Computed values

r2SCAN+rVV10 run on Si(001)-(2×1):Br, neutral S atom on Si's site, 2.36 nm² cell (remark: includes a rearrangement of the surface) finished: ⟨d(S–host)⟩ for the bonds of S in the top atomic layer = 2.33 Å, mean host–S bond length for substitutional S in the third atomic layer under a dimer row = 2.29 Å
r2SCAN+rVV10 run on adsorbate-free Sb-terminated Si(001) surface with 2×1 periodicity, neutral S atom on Si's site, 2.36 nm² cell (remark: the dopant has lost some of that site's bonds) finished: mean distance from S in the second atomic layer to its bonded host neighbours = 2.23 Å, average S bond length to host neighbours, layer 4 (between dimer rows) = 2.37 Å